Calculated properties

Q: What does MACE-MPA-0 (machine-learned potential) give for CGeSi3 [C2/m]?
A: The atomic volume is 16.5 Å3/atom.

Task: estimate the PET-MAD-S 1.6 (machine-learned potential) result for Sr4P2ClI [#166].
Answer: atomic volume 32.4 Å3/atom

Q: What does DFT-HSE06 give for Al4P3Sb [P-4m2]?
A: The calculated minimum vertical band gap is 1.499 eV.

Task: estimate the TPSSh result for beta-oxygen (O) (0.5 GPa).
Answer: calculated energy gap 3.12 eV